{"compound": "4H-SiC", "space_group": "P6_3mc", "system": "v_C-v_C pair, on the hexagonal site of C and the quasi-cubic site of C, net spin 0 μB at charge +2 and 1 μB at charge +1", "method": "DD-r2SCAN", "remark": "such barriers missed their lab check, and real ones can be far lower", "Marcus electron-capture barrier, q = +2 [eV]": 1.13, "classical hole trapping barrier from configuration-coordinate potential energy curves, defect charge +1 before capture [eV]": 0.45, "Marcus barrier for hole capture in charge state +1 [eV]": 0.29}
{"compound": "Pca2₁ HfO2 with 18.8% Ga on cation sites, compensated by vacancies on 4.69% of O sites", "system": "stress-free, one quasi-random Hf26Ga6O61 cell, single domain, axis 1 the long one and 3 along the polarization as counted from fluorite", "method": "DFT-PBEsol", "remark": "not checked against measurements", "piezoelectric coefficient d33 [pm/V]": -3.8, "piezoelectric coefficient d31 [pm/V]": -1.1, "piezoelectric coefficient d32 [pm/V]": -1.8, "piezoelectric coefficient d15 [pm/V]": -0.9, "piezoelectric coefficient d24 [pm/V]": 6.6, "d33,f with in-plane substrate clamping, along c [pm/V]": -4.67}
{"compound": "gas-phase DI process e⁻ + Bi(NH2)2 → 2e⁻ + Bi(NH2)⁺ + NH2", "method": "ωB97M-V//ωB97X-D3(BJ)", "remark": "not checked against measurements", "thermochemical onset at 0 K [eV]": 9.30}
{"compound": "Os", "space_group": "P6_3/mmc", "system": "suspended 0.95 nm diameter [10-10]-oriented nanowire, 24 atoms per repeat, 300 K, current along the wire, by projection on atomic spheres", "method": "DFT (r2SCAN)", "remark": "magnetic here, unlike the bulk, perhaps spuriously; functionals differ widely on its moments", "fraction of the ballistic conductance carried by undercoordinated atoms [%]": 83.0}
{"compound": "low-cristobalite SiO2(101) (single-silanol coverage: 4.9 nm⁻²)", "system": "band of the bend of CH bonded to two C and Hf (the 4th highest in wavenumber of 5 such; 6 modes per cell) at the reacting site after the step O-H* + Hf(MeCp)2Me(OMe) → O-Hf(MeCp)2(OMe)* + CH4, 1.6 nm² cell", "method": "DFT-PBEsol", "remark": "not checked against measurements; the product may have lower forms; rough, from few k-points", "infrared intensity per cell, sum of the two in-plane polarizations [km/mol]": 150}
{"compound": "c-Si (Fd-3m) at a substitutional Sb doping level of 3.9×10²⁰ cm⁻³ (atomic fraction 0.781%)", "system": "periodic array of neutral dopants, at the undoped r2SCAN lattice, no spin-orbit coupling", "method": "TASK on r2SCAN geometries", "remark": "not checked against measurements", "VBM energy of the doped crystal relative to the pristine VBM, after alignment at the host cores [eV]": -0.022, "Bloch spectral weight of the VB edge [%]": 100, "Sb character at the top of the valence band [%]": 1.4, "ΔE_CBM (doped minus undoped, host cores aligned) [eV]": -0.042, "band-unfolding weight of the CBM state [%]": 98, "CBM weight on Sb [%]": 2.9}
{"compound": "amorphous SiBCN network in which 8% of the atoms are hydrogen (simulation cell Si28B24N54C8H10)", "system": "reaction Si-N + H2 → Si-H + H-N of one molecule with one Si-N bond, at one 1.77 Å bond picked as typical, with the attacked Si bonded to 4 N, and the leaving N to 1 B and 2 Si at angles of 110° and 130° to the bond, at the transition state", "method": "r2SCAN+rVV10", "remark": "the glass is a bond-switching model; the highest of 2 saddles; the attacked bond doesn't fully break", "net charge on the attacked Si by Bader partitioning [e]": 2.95, "leaving N Bader charge [e]": -1.96, "atoms-in-molecules (AIM) net charge of the molecule's attacking hydrogen [e]": -0.68, "Bader effective charge of the H atom that undergoes transfer [e]": 0.42}
{"compound": "the reaction CH3C(CH3)CH3* → CH3C(CH2)CH3* + H* on Ru(10-11)", "method": "optB88-vdW//rev-vdW-DF2", "remark": "not checked against measurements", "ΔE of reaction with adsorbates at infinite separation [eV]": -0.72}
{"compound": "gas-phase reaction SeH(nPr) → SeH2 + propene", "method": "transition-state theory on r2SCAN-D4//PBE0-D3(BJ)", "remark": "not checked against measurements", "log10 of the HPL rate constant k∞ in s⁻¹ at 200 °C": -13.0, "log10 of the HPL rate constant k∞ in s⁻¹ at 300 °C": -8.2, "log10 of the HPL rate constant k∞ in s⁻¹ at 400 °C": -4.9}
{"compound": "diamond cubic Si", "system": "Sb_Si-C_Si pair, charge 0, spin 1/2, about C3v symmetry, nucleus: Sb with 3 Si at 2.57 to 2.58 Å and 1 C at 2.58 Å, part of the defect, 2.58 Å from the atom with the most spin", "method": "DD-PBE0 on HSE06 geometries", "remark": "the isotropic part lacks core polarization", "isotropic HFCC a_iso of antimony-121 [MHz]": 2657, "anisotropic HFCC A_dip(¹²¹Sb) (with A∥ = A_iso + 2A_dip) [MHz]": 44.0}
{"compound": "TiCl4 + SiH4 → Ti(SiH3)Cl3 + HCl (silylation, gas phase)", "method": "CCSD(T)//ωB97X-D3(BJ)", "remark": "not checked against measurements; its basis overbinds saddles with such heavy atoms, so the barrier is probably too low", "ΔH‡(298 K) relative to separated reactants on the singlet surface [kJ/mol]": 195.0}
{"compound": "gas-phase reaction Ir(acac)(cod) → Ir(CH3)(cod) + CH3C(O)CHCO", "system": "acac: acetylacetonate, cod: 1,5-cyclooctadiene", "method": "transition-state theory on PBE0-D3(BJ) with Lindemann falloff", "remark": "the same calculation in ωB97M-V missed its lab check on main-group rates; the saddle lies below the separated products; a bond opens before this saddle, over an unknown barrier", "log10(k_max / s⁻¹) at 300 °C in 100 Pa N2, with k_max an upper bound on the rate constant": -7.1}
{"compound": "gas-phase dissociative electron attachment e⁻ + AsH2(OtBu) → AsH2 + OtBu⁻", "method": "ωB97M-V//ωB97X-D3(BJ)", "remark": "not checked against measurements", "thermochemical onset at 0 K [eV]": 1.00}
{"compound": "amorphous InGaZnO4", "system": "Zn atom (neighbours O at 1.91, 2.01, 2.07 and 2.34 Å; nearest metal Ga at 2.98 Å; 2.04 Å from the defect) at an O vacancy (charge +2; the missing O was bonded to 1 In, 1 Ga and 1 Zn; nearest metals Zn at 2.0 Å, Ga at 2.3 Å, In at 2.5 Å, Ga at 3.1 Å and Ga at 3.3 Å)", "method": "LAK on r2SCAN geometries", "remark": "such values missed their lab check; a learned potential made the glass", "zinc-67 quadrupolar coupling C_Q [MHz]": 40.6, "asymmetry ηQ of the quadrupole coupling tensor": 0.13}
{"compound": "amorphous SiCN:H with a hydrogen content of 21 at.% (simulation cell Si46N32C26H28)", "system": "one He atom, at one cell's bottleneck, in a ring of 9 Si, 5 C and 4 N atoms, centred 1.21 Å from the nearest atom of the undisturbed glass, closest contact He to H 1.74 Å, at the transition state", "method": "r2SCAN+rVV10", "remark": "the glass is a bond-switching model; bonds of the glass change", "Bader atomic charge Q(He) [e]": -0.05, "maximum displacement magnitude among the glass matrix atoms [angstrom]": 0.75, "strain energy stored in the glass [eV]": 0.35}
{"compound": "gas-phase dissociative ionization e⁻ + InH2Et → InH2⁺ + C2H5 + 2 e⁻", "method": "ωB97M-V//ωB97X-D3(BJ)", "remark": "not checked against measurements", "thermochemical onset at 0 K [eV]": 9.17}